Computed values

Calculations on the H(Se) defect in zincblende zinc selenide [#216] with DD-RSH-CAM yield a distance from the H atom to its nearest neighbour, Zn (charge +1) of 1.81 Å, a displacement of the H atom from the lattice site (charge +1) of 0.75 Å, a distance from the H atom to its nearest neighbour, Zn (charge -1) of 1.72 Å and a displacement of the H atom from the lattice site (charge -1) of 1.31 Å.